DFT results

Q: What does DFT (PBEsol) give for diffusion of the Co vacancy along the coincidence interface of Si-terminated CoSi2(111) with Ru(0001) (7:13 coincidence cell, rotation angle 5.2°, Ru strained by 2% and 2%) (remark: the same calculation in r2SCAN missed its lab check; an idealized interface)?
A: The E_m along [1̄01] is 2.09 eV, the E_m along [12̄1] is 2.09 eV, the lowest activation energy for migration along the boundary minus that in the bulk is -0.47 eV and the migration barrier in the easiest direction minus the bulk's, plus the segregation energy is -0.94 eV.